Simulation summary

LAU-type SiO2 at 205 K and 2 bar (10% Kr in Ar, emptied to 0.02 bar) was studied in VASP (rev-vdW-DF2), where its working capacity Δq equals 0.000 mmol/g.